Computed values

Within vdW-DF3-opt2, a (110)-oriented Pt5 Zn1 surface (space group P4/mmm, no. 123) (9.7 Å slab) (remark: doubtful: it includes the strain energy of another functional's geometry) is found to have an E<sub>surf</sub> of 2.14 J/m². Within r2SCAN+SOC, the (001) surface of La2GaTe (space group Cmcm) (8.7 Å film) (remark: doubtful: it includes the strain energy of another functional's geometry) is found to have an E<sub>surf</sub> of 0.87 J/m². Neutral antisite silicon on the cobalt sublattice in Co4 Ni1 Si5 (space group P4/m, no. 83) (periodic cell with 30 atoms) was studied in HSE06, where its density of electronic states g(E) within roughly 0.4 eV on either side of the Fermi level equals 0.225 states/eV per atom, its spin polarization near E<sub>F</sub> equals -13.24 % and its maximum spin magnetic moment on a single atom equals 0.977 μ_B. Rb3Li3ZnCd2S6 (space group F222) was studied in PBEsol, where its average electron effective mass equals 0.24 m₀. ScVF6 (space group Fm-3m) was studied in r2SCAN+rVV10, where its maximum spin magnetic moment on a single atom equals 1.645 μ_B. Within SevenNet-l3i5 (machine-learned potential), N substituting for O in La3GaO (space group R-3m) (1 in 7) is found to have a ΔE<sub>sub</sub> of 2.79 eV. Within MACE-MPA-0 (machine-learned potential), Te substituting for Se (site 1 of 6) in a sheet of WMo4S4Se6 (1 in 12) is found to have a ΔE<sub>sub</sub> of 0.60 eV. Within r2SCAN, a (11-20)-oriented As2 Cd1 Na4 surface (space group R-3m, no. 166) (5.1 Å slab) is found to have a valence band maximum below the vacuum level of 3.25 eV. a (110)-oriented Al1 Nb1 Rh2 surface (space group P4/mmm, no. 123) (6.1 Å slab) was studied in r2SCAN, where its density of electronic states g(E) within roughly 0.2 eV on either side of the Fermi level equals 0.603 states/eV per atom. Within vdW-DF3-opt1, sulfur-site selenium in C1 S2 V2 (space group R-3m, no. 166) (1 out of 14) (remark: doubtful: it includes the strain energy of another functional's geometry) is found to have a ΔE<sub>sub</sub> of 0.48 eV. Ga3PSb2 (space group P3m1) was studied in PBEsol, where its lattice parameter a equals 4.168 angstrom, its unit cell dimension c equals 10.23 angstrom, its mass per unit volume equals 5.219 g/cm3, its average distance from each atom to its closest neighbor equals 2.497 angstrom and its shortest interatomic distance equals 2.354 angstrom. Tin-site bismuth (site 3 of 3) in Ni5 Sn7 (space group I4mm, no. 107) (1 out of 21) was studied in r2SCAN, where its density of electronic states g(E) within roughly 0.4 eV on either side of the Fermi level equals 0.433 states/eV per atom.